* tetragonal Y₂Ni₄RuGa₃ (space group P4̄m2): r2SCAN plasma energy ħω_p 3.22 eV, root-mean-square Fermi velocity 3.29 ×10⁵ m/s, λ × ρ0 17.1 ×10⁻¹⁶ Ω m², smallest intraband plasma frequency 1.81 eV, ωp,max 3.73 eV, ρλ product along the best axis 13.0 ×10⁻¹⁶ Ω m²
* La2Pt4In3Sn (space group P-4m2): r2SCAN plasma energy ħω_p 4.09 eV, root-mean-square Fermi velocity 5.11 ×10⁵ m/s, λ × ρ0 15.7 ×10⁻¹⁶ Ω m², smallest intraband plasma frequency 2.93 eV, ωp,max 4.56 eV, ρλ product along the best axis 12.3 ×10⁻¹⁶ Ω m²
* rhombohedral NiAgSn₆ (space group R3̄): r2SCAN plasma energy ħω_p 5.40 eV, root-mean-square Fermi velocity 7.99 ×10⁵ m/s, λ × ρ0 14.6 ×10⁻¹⁶ Ω m², smallest intraband plasma frequency 5.12 eV, ωp,max 5.92 eV, ρλ product along the best axis 12.1 ×10⁻¹⁶ Ω m²
* monoclinic Sr₈PN₂ (space group C2/m): r2SCAN+rVV10 plasma energy ħω_p 1.22 eV, root-mean-square Fermi velocity 3.38 ×10⁵ m/s, λ × ρ0 116 ×10⁻¹⁶ Ω m², smallest intraband plasma frequency 0.85 eV, ωp,max 1.65 eV, ρλ product along the best axis 68.2 ×10⁻¹⁶ Ω m²
* orthorhombic SrAgZn₂Al (space group Imm2): r2SCAN plasma energy ħω_p 5.76 eV, root-mean-square Fermi velocity 7.43 ×10⁵ m/s, λ × ρ0 11.8 ×10⁻¹⁶ Ω m², smallest intraband plasma frequency 5.10 eV, ωp,max 6.16 eV, ρλ product along the best axis 10.3 ×10⁻¹⁶ Ω m²
* cubic V₄Co₂N (space group Fd3̄m): r2SCAN plasma energy ħω_p 2.09 eV, root-mean-square Fermi velocity 1.62 ×10⁵ m/s, λ × ρ0 20.9 ×10⁻¹⁶ Ω m², spin polarisation of the current 0.0 %
* rhombohedral CaPdAu₂Ga₄ (space group R3̄m): r2SCAN plasma energy ħω_p 6.42 eV, root-mean-square Fermi velocity 9.06 ×10⁵ m/s, λ × ρ0 11.4 ×10⁻¹⁶ Ω m², smallest intraband plasma frequency 2.63 eV, ωp,max 7.64 eV, ρλ product along the best axis 8.29 ×10⁻¹⁶ Ω m²
* hexagonal Nb₃V₂Si₃ (space group P6₃/mcm): r2SCAN plasma energy ħω_p 2.15 eV, root-mean-square Fermi velocity 1.94 ×10⁵ m/s, λ × ρ0 24.4 ×10⁻¹⁶ Ω m², smallest intraband plasma frequency 1.84 eV, ωp,max 2.66 eV, ρλ product along the best axis 18.0 ×10⁻¹⁶ Ω m²